Simulation summary

When the (11-20) AgAl6 surface [R-3, No. 148] (7.5 Å thin film) is calculated with DFT (PBE), the workfunction is 4.28 eV.

When a 2D sheet of V2CO2 [I-4m2, No. 119] (thickness 1 layer) is calculated with PBE+D3(BJ), the workfunction is 5.32 eV.

When a (001)-oriented film of nickel monosilicide (~8 Å thick) is calculated with DFT (PBEsol), the workfunction is 4.47 eV.

We ran DFT (PBE) on the (010) PdSeS surface [P212121, No. 19] (11.5 Å thin film) and found that its workfunction is 4.57 eV.